Simulation summary

At the DFT-PBEsol level, TaNb5As2P4 (Imm2) shows a longest distance from Ta to its first shell of neighbours of 2.542 Å. According to DFT (LDA), W3AlC2 (P63/mmc) (+2.25% biaxial strain in the (0001) plane) has a strain normal to the (0001) plane of -2.019 %. According to LAK, a sheet of HfZrS4 has a theoretical smallest direct gap of 1.675 eV. At the DFT-PBEsol level, LiPdAl2 (Fm-3m) shows a density of states within about 0.2 eV of the Fermi level of 0.223 states/eV per atom and a mean Fermi velocity of 10.72 10⁵ m/s.